Simulation summary

TiVClF5 (P1) by r²SCAN+U -> D_calc 3.38 g/cm³
ScMnNa2O3F (R3m, no. 160) by r²SCAN+U -> D_calc 3.66 g/cm³, energy relative to competing phases 14 meV atom⁻¹
Au2BaSiSe4 (I222, no. 23) by r²SCAN+rVV10 -> D_calc 6.74 g/cm³, energy relative to competing phases 26 meV atom⁻¹, crystal binding energy relative to isolated atoms 4.03 eV/atom
AuKSe (Cmcm, no. 63) by DFT-PBE -> D_calc 5.37 g/cm³, energy relative to competing phases -40 meV atom⁻¹, crystal binding energy relative to isolated atoms 2.93 eV/atom